DFT results

InAlO3 [R32], +2.25% uniaxial strain along [1-100] by GW (G0W0@PBE) => calculated band gap 4.1 eV
wurtzite zinc monosulfide by DFT (r2SCAN) => calculated smallest direct gap 2.790 eV [experiment: band gap = 3.91 eV (2H, 2 K, gap at Gamma)]
Bi2TiFeO6 [Amm2] by rSCAN => net moment 0.4 μB per atom
α-Zr [P63/mmc], +3% biaxial strain in the (10-10) plane, other dimensions held by MACE-MPA-0 (machine-learned potential) => energy relative to the unstrained cell 26.94 meV/atom, mean in-plane stress, positive in tension 5.776 GPa
NbSnS3Se [P3m1] by PBE+D3(BJ) => energy of formation -0.7 eV per atom
Ca2TiSnO6 [P4/mmm] by DFT (r2SCAN) => calculated band gap 2.3 eV
SnZnS2 [R-3m], +3% uniaxial strain along [0001] by rev-vdW-DF2 => calculated smallest direct gap 0.955 eV
SiGe3 [P3m1], +0.75% biaxial strain in the (0001) plane by DFT (PBEsol) => energy relative to the unstrained cell 1.356 meV/atom, mean in-plane stress, positive in tension 1.341 GPa
NbPtSe2Te2 [Pm], in the VPtSe2Te2 lattice by r2SCAN+D3(BJ) => density of states within about 0.2 eV of the Fermi level 0.534 states/eV per atom
In4Ga3As3Sb4 [Cm] by DFT (r2SCAN) => lattice constant a 19.06 Å, lattice constant b 4.381 Å, lattice constant c 10.68 Å, density 5.549 g/cm³, mean distance to the nearest neighbour 2.604 Å, β of the conventional cell 112.2 °
aluminum orthotantalate [I41md] by DFT (r2SCAN) => density 7.287 g/cm³, mean distance to the nearest neighbour 1.906 Å, lattice constant a 6.470 Å, lattice constant c 5.920 Å, mean distance from the Al site to its 6 nearest neighbours 1.927 Å [experiment: AlTaO4 (alumotantite, Pbcn): density = 7.47 g/cm³]
CsTlTiF6 [P3m1] by DFT (PBEsol) => lattice constant a 6.021 Å, lattice constant c 5.090 Å, density 5.187 g/cm³, mean distance to the nearest neighbour 2.113 Å
ordered MgSe0.5S0.5 [P63mc] by HSE06@PBE => calculated band gap 3.7 eV
wurtzite aluminum monophosphide [P63mc], in the GaP lattice by DFT (PBE) => static permittivity 10 [experiment: unstrained AlP (zincblende, F-43m): static permittivity = 9.8]
Cr3SiO8 [Pmmm] by DFT (PBE) => volume 9 Å³ per atom
CsGaOS [Pmm2], on the lattice of CsGaOSe by DFT (PBEsol) => mean distance to the nearest neighbour 2.294 Å, mean distance from the S site to its 2 nearest neighbours 2.357 Å
InGa2PAs2 [P3m1] by DFT (PBE) => elastic constant C44 31.30 GPa, Poisson's ratio (Hill average) 0.252, Vickers hardness (empirical estimate) 5.290 GPa, longitudinal speed of sound in a polycrystal 4.647 km/s, transverse speed of sound in a polycrystal 2.677 km/s, elastic Debye temperature 304.2 K
germanium carbide [P63/mmc] by r2SCAN+rVV10 => energy of formation 0.8 eV per atom
Al2NP [R3m], -1.5% axial strain in the [0001] direction by DFT (PBE) => lowest optical phonon at the zone centre (negative if imaginary) 149.9 cm⁻¹
CuAu-I ordered In0.5Ga0.5As [P-4m2] by DFT (LDA) (remark: doubtful: it includes the strain energy of another functional's geometry) => energy of formation -0.2 eV per atom
CdMnSSe [R3m] by DFT (PBE) (remark: not the ground state; doubtful: it includes the strain energy of another functional's geometry) => energy of formation -0.4 eV per atom
AgAl4 [P-6m2], (11-20) plane strained biaxially by +2% by DFT (PBE) => calculated band gap 0.0 eV
gallium(III) antimonide, nanosheet by DFT (PBE) => lowest optical phonon at the zone centre (negative if imaginary) -99.32 cm⁻¹
NbMoN2 [Pmm2], -3.6% biaxial strain in the (001) plane by DFT (PBE) => density of states within about 0.2 eV of the Fermi level 0.378 states/eV per atom, energy relative to the unstrained cell 69.28 meV/atom, mean in-plane stress, positive in tension -30.78 GPa